First-principles data

Crystal & Space group & Theory & Absorption cross section per particle volume (C_abs/V) for a small sphere immersed in water, 400 to 700 nm [μm²/μm³] & Absorption cross section per particle volume (C_abs/V) for a small sphere immersed in water, 700 to 1350 nm [μm²/μm³] \\
\hline
SnAg3Ba & Imma, #74 & r2SCAN & 26 & 5.6 \\
Ga9Ir2Mg3 & Immm, #71 & r2SCAN & 11 & 4.0 \\
Ga4Au9Ag2 & P-3m1, #164 & r2SCAN & 24 & 2.2 \\
SnGaHf & Cmcm, #63 & r2SCAN & 11 & 4.6 \\
Mn3BaGe2 & P6_3/mmc, #194 & r2SCAN & 16 & 7.1 \\
Sr4Al5 & P63/mmc & r2SCAN & 19 & 5.6 \\
Rh7Zr4Si6 & Im-3m, #229 & r2SCAN & 10 & 2.3 \\
Sc5BiSe4 & Immm, #71 & r2SCAN & 20 & 18 \\